DFT results

supported W_3 cluster on bare m-WO3(001), lowest-energy non-flat-lying structure / r2SCAN+rVV10 (remark: may include a change of the surface itself; an atom lies within the surface) / shortest W-W distance within the cluster: 2.40 Å / shortest distance to a surface O atom: 1.88 Å / net Bader charge on the cluster: 3.41 e / net Hirshfeld spin moment on the cluster: 0.8 μB / adhesion energy against the free cluster frozen in this shape (positive if bound): 10.99 eV
the gas-phase dissociative electron attachment e⁻ + MoO2H(iPr-amd) → MoO2(iPr-amd) + H⁻, iPr-amd: N,N'-diisopropylacetamidinato / ωB97M-V//ωB97X-D3(BJ) (remark: not checked against measurements) / thermochemical threshold energy at 0 K: 1.62 eV
aluminium [Fm-3m], Br_i center, p(HBr) = p(H2) = 1 bar, assuming no compound formation / PBEsol on rescaled r2SCAN geometries (remark: not checked against measurements; the small cell strains the interstitial, raising its energy) / log10 of the solubility in Br atoms per host atom (100 °C): -65.4 / log10 of the solubility in Br atoms per host atom (400 °C): -38.5 / log10 of the solubility in Br atoms per host atom (800 °C): -25.9
interstitial hydrogen in low-density amorphous InGaZnO4 (5.53 g/cm³), site-averaged value / HSE06 + transition-state theory with r2SCAN prefactors (remark: a learned potential made the glass; not checked against measurements; leaves out hops that are too fast for the theory, which lowers the mean) / log10 of the lowest-barrier hop's rate per second (charge +1, the proton moves to another O, at 400 °C): 7.9
W substituting for Hf near the interface of amorphous HfO2 on single-layer WSe2, distance to interface 1 = 2.7 Å, in a-HfO2, O coordination number 7 / r2SCAN+rVV10 (remark: one site in one model; one charge is only metastable; the glass itself may hold the carrier; includes a wider rearrangement of the stack; not converged with the cell's size; the same calculation in HSE06 missed its lab check) / transition level above valence band of monolayer WSe2 (0/-1): 1.82 eV
interstitial H in amorphous In-Y-O with an In/Y atomic ratio of 5/1, mean over 5 sites with 3 In around the hydroxyl's O / HSE (remark: a learned potential made the glass; not checked against measurements) / lowest single-hop barrier (charge +1, the proton moves to another O): 0.57 eV
Te-site-doped CdTe (F-43m) with 4.5×10²⁰ N atoms per cm³ (3.12% of that sublattice), periodic impurity array (q = 0), undoped r2SCAN+rVV10 latt. params., w/o SOC / TASK on r2SCAN geometries (remark: not checked against measurements) / number of free holes per dopant: 1
amorphous ternary oxide containing indium and gallium in a mole ratio of 1 to 5, Ga atom (bonded to 5 O at 1.82 to 2.03 Å), no defects, quench #5 / r²SCAN (remark: such values missed their lab check; a learned potential made the glass) / quadrupole coupling C_Q of ⁷¹Ga: -12.2 MHz / field-gradient asymmetry η: 0.58
defect complex V_O + 2 F near the heterointerface of a monoclinic HfO2(001) film on amorphous SiO2, d = 1.5 Å from interface 1 into m-HfO2 / HISS (remark: one site in one model; one charge is only metastable; the same calculation in HSE06 missed its lab check) / transition level above valence band of monoclinic HfO2 (-1/-2): 6.91 eV
CoSi2 [Fm-3m], cleavage through a sheet of P on Si sites in the (111) plane, fluorite-type structure, 2.05 P per nm² or 1 per 4 primitive cells of the plane, neutral cell, cut between atomic planes 1.53 Å apart, with Si outermost on both sides / r²SCAN / rigid separation energy (at a rigid opening of 0.25 Å): 0.410 J/m² / rigid separation energy (at a rigid opening of 0.4 Å): 0.838 J/m² / rigid separation energy (at a rigid opening of 0.45 Å): 0.983 J/m² / rigid separation energy (at a rigid opening of 0.65 Å): 1.535 J/m² / rigid separation energy (at a rigid opening of 0.9 Å): 2.109 J/m² / rigid separation energy (at a rigid opening of 1.4 Å): 2.767 J/m²
α-cristobalite SiO2(101) surface with 4.9 single silanol groups per nm², band of the Hf-O stretch of OH bonded to Hf (the highest in wavenumber of 3 such; one mode per cell) at the reacting site after the step O-Hf(C5H5)(OH)2* + H2O → O-Hf(OH)3* + CpH (earlier: HfCp(NMe2)3 binds at O-H and loses NMe2 as HNMe2, then H2O replaces the grafted group's NMe2 with OH, releasing HNMe2 (twice)), simulation cell of 1.6 nm² / GGA-PBEsol (remark: not checked against measurements; the product may have lower forms; less sure, as it couples to atoms that were held) / infrared intensity (per cell, field normal to the surface): 11 km/mol
amorphous Ga2O3, Ga atom (bonded to 5 O; 3.98 Å from the defect) at interstitial H (charge -1; as H on metal; nearest metals Ga at 1.6 Å, Ga at 1.8 Å, Ga at 3.3 Å, Ga at 3.3 Å and Ga at 3.4 Å) / LAK on r2SCAN geometries (remark: such values missed their lab check; a learned potential made the glass; usually not the lowest form at this charge) / quadrupole coupling C_Q of ⁷¹Ga: -23.1 MHz
zinc-blende InP [F-43m], In on P's site, net spin 2 μB at charge 0 and 1 μB at charge -1 / HSE (remark: such values missed their lab check) / relaxation energy (charge 0, from the geometry of charge -1): 0.24 eV / Huang Rhys factor (charge 0, from the geometry of charge -1): 17 / effective phonon energy (charge 0, along the 0/-1 configuration coordinate): 13 meV / relaxation energy (charge -1, from the geometry of charge 0): 0.26 eV / Huang Rhys factor (charge -1, from the geometry of charge 0): 17 / effective phonon energy (charge -1, along the 0/-1 configuration coordinate): 14 meV
carbon [Fd-3m], Na_i center, defects of charge -1 at 1 × 10²⁰ cm⁻³, no scattering by free electrons or holes / r2SCAN + T-matrix and Boltzmann transport (remark: this method missed its lab check on dopants that give free carriers) / lattice thermal conductivity at 300 K (free paths limited by boundaries to 20 nm): 53.5 W/(m K) / lattice thermal conductivity at 300 K (free paths limited by boundaries to 100 nm): 117 W/(m K) / lattice thermal conductivity at 300 K (free paths limited by boundaries to 1000 nm): 198 W/(m K)
reaction Mo(PhMe)2* → Mo(cyclo[C(CH2)CHCHCHCHCH])(PhMe)* + H* on Mo(110) precovered with 9.1 O per nm², A = 1.75 nm² / RPBE//rev-vdW-DF2 (remark: the barrier may be too high, as the path starts above the reactants' lowest state; the layer rearranges into a higher form than its reference, and a lower one may exist; any barrier to entering the layer is left out) / energy of the transition state relative to the gas-phase reactant: 2.05 eV
(2×1)-reconstructed silicon (100) surface with one chlorine atom bonded to each dimer atom, one impact of a neutral 25 eV Ne atom, vertical incidence, aimed 0.1 Å from the highest Si, line passing 0.75 Å from an Cl at z = +1.9 Å and 0.10 Å from an Si at z = 0 (z up from the top), slab 0 K / PBEsol on r2SCAN geometries (remark: not checked against measurements; one trajectory, not a mean) / lasting energy change (of the relaxed slab and whatever left it, at rest, over the untouched slab and the free projectile): 6.08 eV
rhombohedral perovskite lanthanum aluminium oxide, Ti_Al center, minimum-energy configuration at every charge state / HSE (remark: rough, as the host's stress is far from linear; the supercell may bias an open shell's anisotropy; not checked against measurements) / lowest principal value of the elastic dipole (positive if it expands the crystal) (charge 0): 7.7 eV / middle principal value of the elastic dipole (positive if it expands the crystal) (charge 0): 11.9 eV / highest principal value of the elastic dipole (positive if it expands the crystal) (charge 0): 13.3 eV
m-zirconium(IV) oxide, (Al_Zr–Ge_Zr) defect complex, charge state -3 / r²SCAN / Bader charge of O (one atom 4.2 Å from the defect's centre): -1.32 e / Bader charge of O (one atom 4.5 Å from the defect's centre): -1.33 e
amorphous ternary oxide containing indium and gallium in a mole ratio of 2 to 1, Ga atom (bonded to 6 O; 3.72 Å from the defect) at an O vacancy holding one H (charge +1; as H on metal; the missing O was bonded to 2 In and 2 Ga; nearest metals In at 1.9 Å, Ga at 2.0 Å, In at 2.1 Å, Ga at 2.9 Å and Ga at 3.6 Å) / r²SCAN (remark: not checked against measurements; a learned potential made the glass; includes a lasting rearrangement of the glass; without the cell's charged background, about 0.2 eV higher per unit of positive charge; with the core hole its sign may differ) / initial-state Ga 1s binding-energy shift (relative to its element's mean in the defect-free film): 0.12 eV / initial-state Ga 1s binding-energy shift (relative to the same atom without the defect): 0.01 eV
monoclinic HfO2 [P21/c], Al on Hf's site next to Al on Hf's site, net spin 0 μB at charge 0 and 1 μB at charge -1, in a metastable form at charge -1 / HISS (remark: a lower electronic state was found; one charge is never the lowest (negative U); one vibration describes it poorly; the host also self-traps holes; from an extrapolated curve; such barriers missed their lab check, and real ones can be far lower) / Marcus capture barrier (hole capture at charge -1): 0.12 eV
the gas-phase dissociative ionization e⁻ + SbH2(OSiMe3) → SbH(OSiMe3) + H⁺ + 2 e⁻ / ωB97M-V//ωB97X-D3(BJ) (remark: not checked against measurements) / thermochemical threshold energy at 0 K: 16.14 eV
TiF3-OSi(OH)3 (cluster model of titanium silicate) undergoing acid hydrolysis of its Ti-O bond by H3O⁺ in water, reactants plus 3 explicit H2O, etchant conc. 1 M, hydrolysis route / PBE0-D3(BJ)/SMD//B3LYP-D4 (remark: this method missed its lab check; the change with temperature is unreliable; the metal has fewer neighbors than in many solids, so may react far more easily than its film; the metal may hold too few waters; ωB97M-V's barriers on metals are below measured ones; forms with a further bridge, which can be much lower, were left out) / log10 of the Eyring rate per bond in s⁻¹ (80 °C, 1 mol/L of etchant): 4.3 / log10 of the Eyring rate per bond in s⁻¹ (160 °C, 1 mol/L of etchant): 3.8
zincblende gallium monoarsenide, W_Ga center, charge 0, spin 1/2, about D2d symmetry, nucleus: As with 1 W at 2.45 Å and 3 Ga at 2.47 Å, 2.45 Å from the atom with the most spin, mean of 4 alike / r2SCAN on HSE06 geometries (remark: the ground state is unsure) / quadrupole coupling eQVzz/h of ⁷⁵As: -70.6 MHz / net spin on the atom (in its Voronoi cell): 0.001 electrons
amorphous 4:1:1 indium-gallium-zinc oxide, In atom (bonded to 6 O at 2.08 to 2.31 Å), no defects, quench #7 / HSE06 on r2SCAN geometries (remark: such values missed their lab check, which had only other elements; a learned potential made the glass) / quadrupole coupling C_Q of ¹¹⁵In: -235 MHz